r2SCAN meta-GGA gives Rb substituting for Ba in K2BaBiH (P2/m) (1 in 6) (remark: doubtful) a substitution energy E_sub of 1.19 eV.
DFT-LDA gives a Co substitutional on Zn (Co_Zn) in Cu2ZnSnS4 (I-4) (1 in 4) (remark: doubtful: it includes the strain energy of another functional's geometry) a substitution energy E_sub of 2.05 eV.